Simulation summary

When LiMg2Au (space group #225) is calculated with r²SCAN, the formation energy is -0.49 eV atom⁻¹.

When SrSbF5 (space group #57) is calculated with r²SCAN+rVV10, the formation energy is -3.31 eV atom⁻¹.

We ran r²SCAN on Ba3CaBr8 (space group #215) and found that its formation energy is -2.45 eV atom⁻¹.

We ran r²SCAN on NaSrBrCl2 (space group P63mc) and found that its formation energy is -2.37 eV atom⁻¹.

When LiMnBr4 (space group #14) is calculated with HSE, the formation energy is -1.12 eV atom⁻¹.

We ran r²SCAN+U+rVV10 on InCrO3 (space group #161) and found that its formation energy is -2.12 eV atom⁻¹.

When Lu2BiSbO6 (space group #146) is calculated with r²SCAN+D4, the formation energy is -2.58 eV atom⁻¹.

When ThZrCl8 (space group #5) is calculated with r²SCAN+rVV10, the formation energy is -2.30 eV atom⁻¹.

We ran r²SCAN+rVV10 on cubic Cs2CuSbCl6 and found that its formation energy is -1.56 eV atom⁻¹.

When Na2PtCl6 (space group R-3) is calculated with r²SCAN+rVV10, the formation energy is -1.36 eV atom⁻¹. In the lab, Na2PtCl6 (phase not stated) shows a formation enthalpy of -273.6 kcal/mol (298 K).

We ran r²SCAN+rVV10 on Cs2(NH2)F (space group Cm) and found that its formation energy is -1.25 eV atom⁻¹.

We ran r²SCAN+rVV10 on PdTeSe (space group P-3m1) and found that its formation energy is -0.32 eV atom⁻¹.

When CoNiBe2 (space group #225) is calculated with r²SCAN, the formation energy is -0.35 eV atom⁻¹.

When Sm3Ga5TiO14 (space group #143) is calculated with r²SCAN, the formation energy is -2.83 eV atom⁻¹.

We ran r²SCAN on Mg4HgIn (space group #123) and found that its formation energy is -0.11 eV atom⁻¹.

When CdTc2O8 (space group P-3m1) is calculated with r²SCAN, the formation energy is -1.49 eV atom⁻¹.